DFT results

Within hybrid DFT (HSE06), Ga7AlAs8 (F-43m) is found to have a calculated E_g (with SOC) of 1.29 eV, a ρ of 5.05 g/cm3 and an E_hull (compound itself excluded from the hull) of 1 meV/atom.